DFT (r2SCAN) run on Mg4Al3Ru(HPO4)4(PO4)4·8H2O in P1 finished: E_f = -2.02 eV atom⁻¹